Calculated properties

Formula & Symmetry & Case & Theory & Theoretical direct gap Eg,dir [eV] \\
\hline
Ba4Zr3PbO12 & Im-3m & -1.6% uniaxial strain along [111] & GGA-PBEsol & 2.500 \\
rhombohedral Al4C3 & R-3m & uniaxially strained by +3% along [11-20], zero transverse strain & GW (G0W0 from HSE06) & 2.960 \\